am-Ga2O3, Ga atom (neighbours O at 1.81, 1.86, 1.86 and 1.86 Å; nearest metal Ga at 2.78 Å; 4.67 Å from the defect) at an O vacancy (charge +1; the missing O was bonded to 3 Ga; nearest metals Ga at 1.7 Å, Ga at 2.5 Å, Ga at 2.6 Å, Ga at 3.6 Å and Ga at 3.6 Å); DFT-r2SCAN (remark: not checked against measurements; a learned potential made the glass; this method's Ga and In couplings were 30 to 70% too small in two measured radicals; the isotropic part lacks core polarization; this form is never the stable one in HSE06); Fermi contact term of the ⁶⁹Ga nucleus: 50.0 MHz; principal hyperfine parameter Aii(⁶⁹Ga), smallest by absolute value: 47.8 MHz; intermediate-magnitude principal value of the ⁶⁹Ga hyperfine tensor: 47.9 MHz; principal value of A(⁶⁹Ga) with the largest magnitude: 54.3 MHz
amorphous InGaZnO4 (cooled at 270 K/ps), Ga atom (neighbours O at 1.83, 1.85, 1.85 and 1.86 Å; nearest metal Zn at 3.13 Å; 3.06 Å from the defect) at interstitial H (charge 0; as H on metal; nearest metals Zn at 1.7 Å, In at 2.1 Å, Ga at 2.7 Å, Zn at 2.8 Å and Ga at 3.0 Å); DFT-r2SCAN (remark: a learned potential made the glass; the structure isn't a minimum in HSE06; this method's Ga and In couplings were 30 to 70% too small in two measured radicals; the isotropic part lacks core polarization; this form is never the stable one in HSE06); Fermi contact term of the ⁶⁹Ga nucleus: -26.1 MHz; principal hyperfine parameter Aii(⁶⁹Ga), smallest by absolute value: -25.1 MHz; intermediate-magnitude principal value of the ⁶⁹Ga hyperfine tensor: -26.5 MHz; principal value of A(⁶⁹Ga) with the largest magnitude: -26.7 MHz